We ran r2SCAN+U+rVV10 on BiI3-type ferric chloride (at T = 300 K) and found that its ω at 50% κph accumulation is 49 1/cm and its ω at 90% κph accumulation is 126 1/cm.